Computed values

xenotime YPO4 (I41/amd), temperature: 600 / Boltzmann equation in PET-MAD, on a structure that the potential relaxed and DFT didn't / ratio of coherences' conductivity κ_C to total lattice thermal conductivity at 600 K (Boltzmann equation, machine-learned force field) 6 % / 4-phonon scattering normalised by total scattering for heat-transporting modes at 600 K (phonon Boltzmann equation, MLFF) 12 % / cutoff MFP giving half of the total lattice thermal conductivity at 600 K by the BTE with a machine-learned force field 18.1 nm